Compound & Symmetry & Method & Remark & Formation energy [eV per atom] \\
\hline
TiRhPdGa & F-43m & OFR2 & - & -0.72 \\
CoPt2PdGe4 & Pm & r2SCAN-L & doubtful: it includes the strain energy of another functional's geometry & -0.33 \\
Ag$_{12}$Sn$_{2}$BiAs & #139 & DFT-r2SCAN & - & 0.07 \\
Ti$_{6}$RuRh & #139 & DFT-r2SCAN & - & -0.43 \\